Simulation summary

## K2NiF4-type Ca2SiO4, -1% biaxial strain in the (100) plane
BEEF-vdW results
E_strained − E_unstrained: 2.224 meV atom⁻¹
avg. in-plane stress (+ = tension): -2.999 GPa